The reaction Al(CH3COO)2* + CH3COOH(g) → Al(CH3COO)3* + H* (on O) at a top Al atom (originally bonded to 3 O) on clean α-Al2O3(0001) surface (simulation cell with a 1.37 nm² cross-section parallel to the surface) was studied in r²SCAN+rVV10 (remark: not checked against measurements; a state may be metastable), where its ΔE of ligand uptake equals -2.48 eV. Within r²SCAN+rVV10, the reaction Hf* + F* + HBr(g) → HfBr* + HF(g) at a top Hf atom (originally bonded to 5 F and 1 O) on F-covered amorphous HfO2 (6.7 F atoms/nm²) (simulation cell with a 1.19 nm² cross-section parallel to the surface) (remark: not checked against measurements; one patch of a glass that a learned potential made; the surface is metastable, as it has a lower form) is found to have a ΔE of ligand uptake of 0.16 eV.